First-principles data

When Sn2InS4(001) surface (C2/m) is calculated with r²SCAN+rVV10, the surface energy is 0.21 J/m2. When ZnCa3O(210) surface (Pm-3m) is calculated with r²SCAN, the surface energy is 0.84 J/m2.